First-principles data

Compound  System  Theory  Remark  Si-H bond length in the transition state (breaking bond) [angstrom]  Magnitude of the imaginary frequency at the transition state in the rigid-slab approximation [cm-1]  net Bader charge on the adsorbate in the activated complex [e]  ΔZPE‡ (forward) [eV]
the reaction SiH3N(CH3)2* → SiH2N(CH3)2* + H* on Si-terminated TaSi2(10-12) precovered with 15.7 F per nm²  1.53 nm² cell  rev-vdW-DF2  the layer has a lower arrangement that the search missed; the barrier may be too high, as the path starts above the reactants' lowest state; the surface itself rearranges; counts from the reactant's rearranged layer; the top may be too high, as its layer is in a higher form than the reactant's; the search may have missed a lower arrangement of the layer; may include a further rebuilding of the surface  2.21  289  0.26  -0.05